DFT results

AgNiSb₂ (P-3m1) by PET-OMat-S (machine-learned potential) (remark: without LO-TO splitting) → highest-frequency Γ mode without LO–TO splitting 195 cm^-1
BeZnSeTe (P3m1) by PBEsol → harmonic mean of the directional hole effective masses 0.289 m₀, GH 31.05 GPa, E_VRH 79.39 GPa, C11 98.32 GPa, C12 39.98 GPa
high-temperature clinoenstatite (MgSiO3) (C2/c), -1% uniaxial strain along [001] by PET-MAD-S 1.6 (machine-learned potential) → E_strain 0.644 meV per atom, σ_uniaxial (tensile > 0) -1.849 GPa
zinc-blende ZnS (F-43m) by PBE → K0 68 GPa [observed: bulk modulus = 77.1 GPa (sphalerite, 298 K, adiabatic)]
rocksalt lithium bromide (Fm-3m) by RPBE → heat of formation -1.5 eV/atom [observed: formation enthalpy = -83.9 kcal/mol (NaCl type, 298 K)]
ordered Zr₀.₃₇₅Ti₀.₆₂₅Si (Pmm2), at 6 GPa by PBE → DOS within ~0.4 eV of EF 0.569 states/eV per atom
Mo₃Ru₃Al₅ (Cm), +2.4% biaxial strain in the (001) plane, other dimensions held by LDA → computed Eg 0.0 eV
SrNbO₃ (Pnma), +1.2% shear strain between [010] and [100] by CHGNet 0.3.0 (machine-learned potential) → E_strain 0.263 meV per atom, shear stress 0.505 GPa
TiWCN (R3m) by PET-OMAD-S (machine-learned potential) → lowest optical phonon frequency at Γ (imaginary shown as negative) 193.9 cm^-1
WReO₆, 2D form by PBEsol → density of states at the Fermi energy 0.261 states/eV per atom
ZnGe₂SnO₅ (P3m1) by SevenNet-0 (machine-learned potential) (remark: doubtful: it includes the strain energy of another functional's geometry) → heat of formation -1.2 eV/atom
ordered MoSe₁.₅Te₀.₅ (P3m1), +0.8% biaxial strain in the (0001) plane by rev-vdW-DF2 → lattice parameter along the a axis 3.387 angstrom, unit-cell parameter c 13.22 angstrom, D_calc 7.035 g/cc, mean nearest-neighbour distance 2.581 angstrom, shortest center-to-vertex distance in the Mo coordination polyhedron 2.547 angstrom, d_max from Mo to its first coordination shell 2.717 angstrom
CoFePtNi₉ (P4mm) by MACE-MPA-0 (machine-learned potential) → K0 217 GPa
V₃PdCu₃Mg (P4mm) by LDA (remark: doubtful: the average over energy may be far from the value at the Fermi level itself, and can even change the other way) → DOS within ~0.2 eV of EF 0.613 states/eV per atom
tetragonal BaNi₂As₂ (I4/mmm), +3% uniaxial strain along [001], other dimensions held by PBEsol → mean nearest-neighbour distance 2.553 angstrom, shortest center-to-vertex distance in the Ni coordination polyhedron 2.337 angstrom, d_max from Ni to its first coordination shell 2.337 angstrom
In₂AlAs₃ (P3m1), on the lattice of In2AlSb3 by PBEsol → C44 21.41 GPa, Hill-averaged Poisson ratio 0.050, vL (polycrystal) 3.441 km/s, transverse elastic wave velocity in the polycrystal 2.369 km/s, Debye temperature from elastic wave velocities 239.9 K
ordered Ba₀.₅Sr₀.₅TiO₃ (Pm), at 2 GPa by PBE → d_max from Ba to its first coordination shell 2.977 angstrom, dilatation ΔV/V -1.780 %
ordered Hg₀.₂Zn₀.₈Se₀.₈Te₀.₂ (Imm2) by PBEsol+D3 → harmonic mean of the directional hole effective masses 0.171 m₀
MnFe₂Co (Immm) by r2SCAN (remark: doubtful: it includes the strain energy of another functional's geometry) → heat of formation 0.0 eV/atom
SnPbCl₄ (P2/m) by r2SCAN → harmonic mean of the directional hole effective masses 1.266 m₀
GeCTe₄ (C2), at 3 GPa by PBE → V/N 28 Å^3/atom
SnGe₄Pb (P2₁) by r2SCAN → heat of formation 0.1 eV/atom
HfMoN₂ (P-3m1), at 7.5 GPa by r2SCAN (remark: doubtful) → DOS within ~0.2 eV of EF 0.261 states/eV per atom
ordered K₀.₅Li₀.₅NbO₃ (R3m), -0.8% biaxial strain in the (0001) plane by r2SCAN → electron effective mass 1.98 m₀
Y₂Hf₂O₅Se₂ (I4/mmm), at 4 GPa by PBEsol → V/N 16 Å^3/atom
Zr₂V₃Au₃ (P6₃/mcm) by PBE → maximum local spin moment 0.000 Bohr magnetons
Rb₂CaH₂Cl₂ (P4/mmm) by r2SCAN+D3(BJ) (remark: doubtful) → harmonic mean of the directional hole effective masses 2.088 m₀
ordered Ba₀.₅Sr₀.₅FI (R-3m) by PBEsol → electron effective mass 0.73 m₀
ordered CdTe₀.₅S₀.₅ (P-4m2) by AM05 → heat of formation -0.4 eV/atom
LaFeNi₄ (P-6m2), +2.25% biaxial strain in the (0001) plane by PBEsol → lattice parameter along the a axis 5.080 angstrom, unit-cell parameter c 3.855 angstrom, D_calc 8.278 g/cc, mean nearest-neighbour distance 2.506 angstrom, shortest center-to-vertex distance in the Ni coordination polyhedron 2.420 angstrom, d_max from Ni to its first coordination shell 2.547 angstrom
rock-salt InAs (Fm-3m) by PBEsol → heat of formation -0.1 eV/atom [observed: InAs (F-43m): formation enthalpy = -58.6 kJ/mol (298 K)]
Ti₃C₂Ge (P6₃/mmc), -1.6% biaxial strain in the (0001) plane by PBEsol → V/N 12 Å^3/atom